Simulation summary

ZrAs2O6F2 in No. 164, under uniaxial strain of +2.4% in the [0001] direction / evGW0@r²SCAN / calculated minimum direct energy gap 7.374 eV
RbCuF6 in No. 148, at the lattice parameters of CsCuF6 / HSE (remark: doubtful: two programs disagree under PBEsol) / calculated minimum direct energy gap 2.919 eV
C3I3Sb3 in No. 167, 3 GPa / r²SCAN+D3(BJ) / calculated minimum direct energy gap 1.062 eV
C4H2N2O4 in No. 14, 6 GPa / HSEsol / calculated minimum direct energy gap 3.509 eV